DFT results

Formula; Symmetry; Method; Result
CoP4O12; P-1; r2SCAN+U; "effective hole mass 16° away from the [11−1] direction 6.1 m_e; effective hole mass 12° away from the [111] direction 12 m_e; effective hole mass 12° away from the [1−10] direction 42 m_e"
C15H16N2O4; No. 2; r2SCAN+rVV10; "hole mass along the a-axis 2.1 m_e; mh* (9° from c) 37 m_e"
Tl5CrBr8; No. 65; r2SCAN+U+rVV10; "hole mass along the a-axis 0.87 m_e; hole effective mass along b 1.1 m_e; effective mass of holes in the c direction 2.7 m_e"
Fr2Li2SiO4; No. 2; r2SCAN; "m* of holes at 15° from the normal to (001) 3.2 m_e; hole effective mass at 18° from the a axis 4.3 m_e; hole effective mass at 9° from the b axis 19 m_e"
SrTcBr6; C2/m; r2SCAN+rVV10; "hole effective mass along b 2.2 m_e; effective hole mass 2° away from the [10−1] direction 2.2 m_e; effective hole mass 7° away from the [101] direction 3.7 m_e"
AlSn4Sb5; No. 160; r2SCAN+rVV10; "mh* (ab plane) 1.2 m_e; effective mass of holes in the c direction 0.14 m_e"
Ba2Cu2CmNbO8; No. 123; r2SCAN; mh* (ab plane) 2.6 m_e
Rb2PtNp3O12; R-3m; r2SCAN; "mh* (ab plane) 2.1 m_e; effective mass of holes in the c direction 3.4 m_e"
NaFeGaH6; P312; r2SCAN; "mh* (ab plane) 20 m_e; effective mass of holes in the c direction 49 m_e"
Rb2Sr(CO3)2; No. 166; r2SCAN; "mh* (ab plane) 2.3 m_e; effective mass of holes in the c direction 23 m_e"
AgUBr6; No. 5; r2SCAN+rVV10; "effective hole mass 7° away from the [10−1] direction 4.6 m_e; effective hole mass 8° away from the [101] direction 15 m_e; hole effective mass along b 42 m_e"
β-Ge3N4; P63/m; r2SCAN; "mh* (ab plane) 8.4 m_e; effective mass of holes in the c direction 1.4 m_e"